First-principles data

[rSCAN] MgPb2SSe2 (space group Imm2), (010) surface, 5.9 Å film: electron affinity (EA) = 3.12 eV